crystal; symmetry; theory; direction-averaged μ_e at 300 K [cm²/Vs]; μ_e in the basal plane at 300 K [cm²/Vs]; c-axis electron mobility at 300 K [cm²/Vs]; μ_p at 300 K (isotropic average) [cm²/Vs]; μ_h (⊥ c, 300 K) [cm²/Vs]
Al4N3P; I-42m, tetragonal; PBEsol on HSE06 bands+SOC; 1192; 1130; 1317; 112.1; 110.8